First-principles data

aqueous half-reaction [CrO3(OH)]⁻ + 2 H2O + 3 H⁺ + 3 e⁻ ⇌ [Cr(OH)4(H2O)2]⁻
functional: LC-ωPBE-D3(BJ)/SMD//B3LYP-D4 with no outer waters
remark: the same calculation in ωB97M-V/SMD missed its lab check; the method's mean absolute error on like measurements is 0.44 V
E° vs SHE: 0.93 V